DFT results

r²SCAN+rVV10 gives the reaction N-H* + SiHCl3 → N-SiHCl2* + HCl (first ligand exchange) on β-phase Si3N4(0001) with surface group densities of 6.0 nm⁻² (NH2) and 6.0 nm⁻² (NH) (1.50 nm² surface cell) a ΔZPE of the transition state relative to the separated reactants of -0.05 eV and a zero-point correction to ΔE_rxn, from the separated reactants to the separated products of -0.12 eV. r²SCAN+rVV10 gives the reaction Si-C + HCl → Si-Cl + H-C of one molecule with one Si-C bond in amorphous hydrogenated silicon carbonitride (a-SiCN:H) containing 39 at.% hydrogen (Si36N22C28H54 model) (at one 1.89 Å bond picked for a low transition state and for a low product, with the attacked Si bonded to 1 H, 1 N and 2 C, and the leaving C to 1 H and 3 Si at angles of 90°, 110° and 146° to the bond) (remark: the glass is a bond-switching model; the highest of 2 saddles) a change in zero-point energy from the isolated gas molecule and empty glass to the transition state of 0.09 eV. r²SCAN+rVV10 predicts that the reaction O-H* + SiH2Cl2 → O-SiH2Cl* + HCl (first ligand exchange) on hydroxylated wz-ZnO(0001) with 5.6 bridging OH per nm² (1.08 nm² surface cell) (remark: the polar slab has an unscreened field; the saddle covers only part of the step) has a ΔZPE of the transition state relative to the separated reactants of 0.06 eV. r²SCAN+rVV10 gives the reaction Si-O + HF → Si-F + H-O of one molecule with one Si-O bond in amorphous Al2SiO5 network (single site picked for low TS energy, d(Si–O) = 1.57 Å, attacked Si coordination 4 O, leaving O coordination 1 Si + 1 Al, ∠Si–O–Al = 121°) (remark: a learned potential made the glass; other bonds change too; rough, as the saddle's unstable mode wasn't resolved; the attacked bond doesn't fully break) a change in zero-point energy from the isolated gas molecule and empty glass to the transition state of 0.04 eV. r²SCAN+rVV10 predicts that the reaction Ge-O + HF → Ge-F + H-O of one molecule with one Ge-O bond in amorphous GeO2 network (for one representative 1.75 Å Ge–O bond, attacked Ge coordinated by 4 O, leaving O by 2 Ge, Ge–O–Ge angle 132°) (remark: a learned potential made the glass; other bonds change too; rough, as the saddle's unstable mode wasn't resolved; the attacked bond doesn't fully break) has a change in zero-point energy from the isolated gas molecule and empty glass to the transition state of 0.02 eV. r²SCAN+rVV10 predicts that the etch step (*O)3TiF + HF(g) + H2O(g) → (*O)2TiF2···*OH + H2O(g) (HF adding across the Ti-O back bond, with H2O as the proton's relay; Ti in place of the reacting Si atom) on α-cristobalite SiO2(101) with 4.9 single silanols per nm² (1.63 nm² cell) has a ZPE(TS) − ZPE(separated reactants) of 0.17 eV and a change in zero-point energy from isolated reactants to isolated products of 0.11 eV. r²SCAN+rVV10 predicts that the reaction Zr-O + H2O → Zr-OH + H-O of one molecule with one Zr-O bond in amorphous ZrSiO4 (at one 1.99 Å bond picked as typical, with the attacked Zr bonded to 8 O, and the leaving O to 1 Si and 1 Zr at an angle of 160° to the bond) (remark: a learned potential made the glass; other bonds change too; rough, as the saddle's unstable mode wasn't resolved; the attacked bond doesn't fully break; a higher saddle may lie on the way) has a change in zero-point energy from the isolated gas molecule and empty glass to the transition state of 0.12 eV. r²SCAN+rVV10 predicts that the reaction Ti-O + NH3 → Ti-NH2 + H-O of one molecule with one Ti-O bond in amorphous TiO2 (at one 1.79 Å bond picked for a low product, with the attacked Ti bonded to 5 O, and the leaving O to 2 Ti at an angle of 138° to the bond) (remark: a learned potential made the glass; other bonds change too; the attacked bond doesn't fully break) has a change in zero-point energy from the isolated gas molecule and empty glass to the transition state of -0.03 eV and a ZPE correction to ΔE_rxn (relative to the separated gas molecule and glass) of 0.10 eV. r²SCAN+rVV10 gives the reaction Si-N + H2 → Si-H + H-N of one molecule with one Si-N bond in SiN:H (amorphous, H content 20 at.%, model Si44N62H26) (single typical site: bond length 1.71 Å, Si under attack with 4 N neighbors, departing N with 3 Si neighbors and angles to the bond of 117° and 126°) (remark: the glass is a bond-switching model; the attacked bond doesn't fully break) a change in zero-point energy from the isolated gas molecule and empty glass to the transition state of 0.16 eV and a ZPE correction to ΔE_rxn (relative to the separated gas molecule and glass) of 0.30 eV. r²SCAN+rVV10 gives the reaction Ta-O + NH3 → Ta-NH2 + H-O of one molecule with one Ta-O bond in amorphous Ta2O5 network (one bond selected for low E_product, r = 1.92 Å, θ(Ta–O–Ta) = 153°, nearest neighbors of attacked Ta: 5 O, of leaving O: 2 Ta) (remark: a learned potential made the glass; the attacked bond doesn't fully break) a change in zero-point energy from the isolated gas molecule and empty glass to the transition state of 0.02 eV. r²SCAN+rVV10 gives the reaction Si-H + NH3 → Si-NH2 + H2 of one molecule with one Si-H bond in amorphous hydrogenated silicon carbonitride (a-SiCN:H) containing 21 at.% hydrogen (Si46N32C26H28 model) (local environment of one typical 1.49 Å bond: 1 H, 1 N and 2 C around the attacked Si, 1 Si on the leaving H) (remark: the glass is a bond-switching model; this glass's gap and easiest reactions may be those of defects; the highest of 2 saddles; a higher saddle may lie on the way) a change in zero-point energy from the isolated gas molecule and empty glass to the transition state of 0.02 eV. r²SCAN+rVV10 gives the reaction B-N + H2O → B-OH + H-N of one molecule with one B-N bond in amorphous SiBCN network in which 8% of the atoms are hydrogen (simulation cell Si28B24N54C8H10) (single site chosen for low TS energy: bond length 1.46 Å, attacked B bound to 2 N and 1 C, leaving N bound to 1 B and 2 Si at 109° and 114° to the reacting bond) (remark: the glass is a bond-switching model; this glass's gap and easiest reactions may be those of defects; the attacked bond doesn't fully break) a change in zero-point energy from the isolated gas molecule and empty glass to the transition state of -0.01 eV and a ZPE correction to ΔE_rxn (relative to the separated gas molecule and glass) of 0.12 eV. r²SCAN+rVV10 predicts that the reaction Si-OH + H2O → Si-OH + H2O of one molecule with one Si-OH bond in amorphous SiO2 with one OH group to six Si (modelled as Si36O75H6) (at one 1.62 Å bond picked for a low transition state, with the attacked Si bonded to 4 O, and the leaving O to 1 H and 1 Si at an angle of 114° to the bond) (remark: the glass is a bond-switching model; the highest of 2 saddles) has a change in zero-point energy from the isolated gas molecule and empty glass to the transition state of 0.02 eV. r²SCAN+rVV10 gives the reaction Si-C + NH3 → Si-NH2 + H-C of one molecule with one Si-C bond in amorphous SiOCN network in which 11% of the atoms are hydrogen (simulation cell Si40O40N18C10H14) (scission of a representative 1.84 Å bond, with 1 O and 3 C around the attacked silicon and 2 H and 2 Si around the leaving carbon, whose other bonds lie 105°, 109° and 114° from it) (remark: the glass is a bond-switching model) a change in zero-point energy from the isolated gas molecule and empty glass to the transition state of -0.02 eV and a ZPE correction to ΔE_rxn (relative to the separated gas molecule and glass) of 0.13 eV. r²SCAN+rVV10 predicts that the reaction SiH2(g) + Cl* → SiH2Cl* (insertion in a surface bond) at a surface Ge atom next to Si on Si(001)-2x1:Cl (2.36 nm² surface cell) (remark: a structure isn't fully relaxed) has a ΔZPE of the transition state relative to the separated reactants of 0.12 eV, a zero-point energy correction to the adsorption energy before reaction of 0.16 eV and a ZPE correction to the reaction energy, separated reactants → product of 0.18 eV. r²SCAN+rVV10 gives the reaction Hf-O + NH3 → Hf-NH2 + H-O of one molecule with one Hf-O bond in amorphous HfSiO4 network (single reaction site picked for a low TS: breaking bond 1.93 Å, first shell of attacked Hf 6 O, first shell of leaving O 2 Hf, angle at leaving atom 144°) (remark: a learned potential made the glass; other bonds change too; the attacked bond doesn't fully break) a change in zero-point energy from the isolated gas molecule and empty glass to the transition state of 0.00 eV and a ZPE correction to ΔE_rxn (relative to the separated gas molecule and glass) of 0.10 eV. r²SCAN+rVV10 gives the reaction Si-Si + HF → Si-F + H-Si of one molecule with one Si-Si bond in amorphous hydrogenated silicon with 10 at.% hydrogen content (simulated as H12Si108) (cleaving one typical 2.36 Å bond, attacked Si 4-fold and leaving Si 4-fold coordinated by Si, angles to the bond at the leaving atom 88°, 102° and 111°) (remark: a learned potential made the glass; some cells of the glass have a lower form; the highest of 2 saddles) a change in zero-point energy from the isolated gas molecule and empty glass to the transition state of -0.12 eV. r²SCAN+rVV10 gives the reaction GaCH3(g) + NH2* → NH(GaH(CH3))* (insertion in a surface bond) at a surface Al atom on otherwise H-covered AlN(0001) (H on three top atoms in four, a neighbouring Al bears H, 1.00 nm² cell) (remark: the surface rearranged as it relaxed) a ΔZPE of the transition state relative to the separated reactants of -0.08 eV and a ZPE correction to the reaction energy, separated reactants → product of -0.02 eV. r²SCAN+rVV10 gives the reaction Al-O + H2S → Al-SH + H-O of one molecule with one Al-O bond in amorphous Al2O3 network (one 1.88 Å bond screened for low saddle-point and product energies, nearest neighbours 5 O for the attacked Al and 3 Al for the leaving O, whose remaining bonds lie 94° and 131° from this one) (remark: a learned potential made the glass; other bonds change too; the attacked bond doesn't fully break; a higher saddle may lie on the way) a change in zero-point energy from the isolated gas molecule and empty glass to the transition state of 0.03 eV. r²SCAN+rVV10 gives the reaction Hf-O + H2O → Hf-OH + H-O of one molecule with one Hf-O bond in amorphous Hf2Si2O5N2 network (one bond selected for low E_product, r = 1.96 Å, θ(Hf–O–Hf) = 147°, nearest neighbors of attacked Hf: 6 O, of leaving O: 2 Hf) (remark: a learned potential made the glass; other bonds change too; the attacked bond doesn't fully break) a change in zero-point energy from the isolated gas molecule and empty glass to the transition state of 0.00 eV and a ZPE correction to ΔE_rxn (relative to the separated gas molecule and glass) of 0.09 eV. r²SCAN+rVV10 predicts that the reaction C3H9OSi* + H2 → C3H10OSi + H* at a full inhibitor layer of (dimethylamino)trimethylsilane (bound by SiMe3(NMe2) + H* → SiC3H9* + C2H7N; 2.7 per nm²) on amorphous MoO3 with 4.1 OH per nm² (a model of molybdenum's native oxide) (1.46 nm² cell) (remark: one patch of a glass that a learned potential made) has a ZPE(TS) − ZPE(separated reactants) of 0.12 eV. r²SCAN+rVV10 gives the reaction Si-O + H2S → Si-SH + H-O of one molecule with one Si-O bond in amorphous organosilicate dielectric (SiCOH) averaging 0.67 methyl groups per silicon atom (simulated as Si27C18O45H54) (for one representative 1.62 Å Si–O bond, attacked Si coordinated by 3 O and 1 C, leaving O by 2 Si, Si–O–Si angle 150°) (remark: the glass is a bond-switching model; rough, as the saddle's unstable mode wasn't resolved) a change in zero-point energy from the isolated gas molecule and empty glass to the transition state of 0.12 eV. r²SCAN+rVV10 predicts that the reaction Zn-O + H2O → Zn-OH + H-O of one molecule with one Zn-O bond in amorphous Zn2SiO4 network (one 1.93 Å bond, chosen for its low-lying saddle point, between the attacked Zn (bonded to 4 O) and the leaving O (bonded to 1 Si and 2 Zn, at 107° and 117° to the bond)) (remark: a learned potential made the glass; other bonds change too; rough, as the saddle's unstable mode wasn't resolved; the attacked bond doesn't fully break) has a change in zero-point energy from the isolated gas molecule and empty glass to the transition state of 0.09 eV. r²SCAN+rVV10 gives the reaction Si-O + H2O → Si-OH + H-O of one molecule with one Si-O bond in amorphous Na2Si2O5 network (at one 1.57 Å bond chosen for a low-energy saddle point, where the Si under attack has 4 O neighbours and the leaving O has 1 Si and 3 Na, its other bonds lying at 92°, 100° and 147° to this one) (remark: a learned potential made the glass; other bonds change too; the attacked bond doesn't fully break) a change in zero-point energy from the isolated gas molecule and empty glass to the transition state of 0.01 eV and a ZPE correction to ΔE_rxn (relative to the separated gas molecule and glass) of 0.14 eV. r²SCAN+rVV10 gives the etch step (*Si)GeCl3 + Cl(g) → *Si• + GeCl4(g) (Cl• breaking the last Ge-Si back bond, from the Ge side) on Si(111) terminated with one H per outermost Si atom (1.15 nm² surface cell) (remark: the saddle covers only a later part of the step; without the halogen atom's spin-orbit coupling) a zero-point correction to the apparent activation barrier, measured from the separated reactants of 0.00 eV. r²SCAN+rVV10 gives the reaction Si-C + H2 → Si-H + H-C of one molecule with one Si-C bond in organosilicate glass (SiCOH) with 25% of the bridging O atoms replaced by CH2 (Si32C16O48H32 supercell) (scission of a representative 1.87 Å bond, with 1 O and 3 C around the attacked silicon and 2 H and 2 Si around the leaving carbon, whose other bonds lie 109°, 110° and 116° from it) (remark: the glass is a bond-switching model; other bonds change too) a change in zero-point energy from the isolated gas molecule and empty glass to the transition state of 0.15 eV. r²SCAN+rVV10 predicts that the reaction Si-CH3 + HCl → Si-Cl + CH4 of one molecule with one Si-CH3 bond in amorphous SiC:H with a hydrogen content of 42 at.% (simulation cell Si40C44H60) (at one 1.88 Å bond picked for a low transition state and as typical, with the attacked Si bonded to 4 C, and the leaving C to 3 H and 1 Si at angles of 106°, 108° and 120° to the bond) (remark: the glass is a bond-switching model; a higher saddle may lie on the way) has a change in zero-point energy from the isolated gas molecule and empty glass to the transition state of 0.03 eV. r²SCAN+rVV10 predicts that the reaction Si-O + HF → Si-F + H-O of one molecule with one Si-O bond in H-free amorphous silicon oxycarbide with 9 at.% C (Si42C10O64 model) (for one representative 1.63 Å Si–O bond, attacked Si coordinated by 4 O, leaving O by 2 Si, Si–O–Si angle 134°) (remark: the glass is a bond-switching model; the attacked bond doesn't fully break) has a change in zero-point energy from the isolated gas molecule and empty glass to the transition state of 0.02 eV and a ZPE correction to ΔE_rxn (relative to the separated gas molecule and glass) of 0.12 eV. r²SCAN+rVV10 gives the reaction C5H7O2* + H2 → Hacac + H* at a full inhibitor layer of acetylacetone (enol) (bound by Hacac + OH* → C5H7O2* + H2O; 2.8 per nm²) on wz-CoO(0001) with 5.7 bridging OH nm⁻², as a model of the native oxide on cobalt (1.40 nm² supercell) a ZPE(TS) − ZPE(separated reactants) of 0.07 eV. r²SCAN+rVV10 predicts that the reaction Si-O + H2 → Si-H + H-O of one molecule with one Si-O bond in amorphous Si28B6P4O75 (BPSG, 3 B : 2 P : 14 Si) (single reaction site picked for a low TS: breaking bond 1.6 Å, first shell of attacked Si 4 O, first shell of leaving O 2 Si, angle at leaving atom 149°) (remark: the glass is a bond-switching model; other bonds change too; a higher saddle may lie on the way) has a change in zero-point energy from the isolated gas molecule and empty glass to the transition state of 0.19 eV. r²SCAN+rVV10 gives the reaction Si-Si + HF → Si-F + H-Si of one molecule with one Si-Si bond in amorphous Si52N56H16 (a model of Si-rich SiN:H at 13 at.% H concentration) (at one 2.56 Å bond picked for a low transition state, with the attacked Si bonded to 1 H, 2 N and 1 Si, and the leaving Si to 1 N and 3 Si at angles of 89°, 118° and 126° to the bond) (remark: the glass is a bond-switching model; other bonds change too; the highest of 4 saddles; a higher saddle may lie on the way) a change in zero-point energy from the isolated gas molecule and empty glass to the transition state of -0.06 eV. r²SCAN+rVV10 predicts that the reaction Si-N + HF → Si-F + H-N of one molecule with one Si-N bond in amorphous Si2N2O network (one representative scissile bond of 1.75 Å making angles of 131° and 132° at N, first shells: 2 O and 2 N around the attacked Si, 3 Si around the leaving N) (remark: a learned potential made the glass; rough, as the saddle's unstable mode wasn't resolved) has a change in zero-point energy from the isolated gas molecule and empty glass to the transition state of 0.03 eV.